{"formula": "silver(II) hexafluoroantimonate", "sg": "P-1, #2", "xc": "r2SCAN+rVV10 and HSE06", "static relative permittivity": 4.8}
{"formula": "TiSnO4", "sg": "I-4m2, #119", "xc": "DFT (r2SCAN)", "formation energy per atom [eV atom⁻¹]": -2.52}
{"formula": "BaB2S6", "sg": "Cmce, #64", "case": "T/K = 600", "xc": "DFT (r2SCAN)", "median phonon group velocity (heat-carrying modes, κ_max direction) [km/s]": 1.6, "median relaxation time of heat-carrying phonons along the highest-κ direction [ps]": 1.1}
{"formula": "PdPt4S8", "sg": "R-3m, #166", "case": "T/K = 300", "xc": "DFT (r2SCAN)", "median phonon group velocity (heat-carrying modes, κ_max direction) [km/s]": 2.0, "median relaxation time of heat-carrying phonons along the highest-κ direction [ps]": 4.6}
{"formula": "Bi3InS6", "sg": "R3m, #160", "xc": "HSE06 + spin-orbit coupling", "Seebeck tensor component S_aa at 600 K without doping [μV K⁻¹]": -476, "Seebeck tensor component S_aa at 900 K without doping [μV K⁻¹]": -350}
{"formula": "barium nonahydridorhenate", "sg": "Cmcm, #63", "xc": "DFT (r2SCAN)", "root mean square displacement (RMSD) of Ba along the crystallographic a axis at 298 K [Å]": 0.118, "rms displacement u_rms of Ba along [010] at T = 298 K [Å]": 0.130, "rms thermal displacement of Ba atoms parallel to c at 298 K [Å]": 0.106, "root mean square displacement (RMSD) of Re along the crystallographic a axis at 298 K [Å]": 0.104, "rms displacement u_rms of Re along [010] at T = 298 K [Å]": 0.105, "rms thermal displacement of Re atoms parallel to c at 298 K [Å]": 0.096}
{"formula": "full-Heusler Fe2TiGe", "case": "T/K = 600", "xc": "DFT (r2SCAN)", "50% thermal conductivity accumulation frequency at 100 nm grain size [1/cm]": 180, "90% thermal conductivity accumulation frequency at 100 nm grain size [1/cm]": 286}
{"formula": "BaPtGeO6", "sg": "P312, #149", "xc": "DFT (r2SCAN)", "Pt-projected spin moment magnitude from a calculation with spin-orbit coupling [μB]": 0.51, "O-projected spin moment magnitude from a calculation with spin-orbit coupling [μB]": 0.18}